Simulation summary

At the AM05 level, an In_Sc× center in ScInAl2O6 in R3, #146 (supercell size: 40 atoms, reference: pure elements) (remark: doubtful: it includes the strain energy of another functional's geometry) shows a defect formation energy of 4.87 eV.